Calculated properties

Within B3LYP-D4/C-PCM with no outer waters, aqueous [Hf(C6H5O7)(H2O)5]⁺ (square antiprismatic, singlet, ligand bound by 1 alcohol O and 2 carboxyl O, protonated at carboxyl O; ligand, in any protonation state: citrate) is found to have a r(Hf–O), ligand alcohol of 2.061 Å, a shortest Hf–ligand bond distance among the carboxyl O donors of 2.130 Å, a maximum Hf–O(carboxyl) bond distance of 2.169 Å, a shortest Hf–O(water) distance of 2.258 Å and a length of the longest hafnium–water bond of 2.354 Å.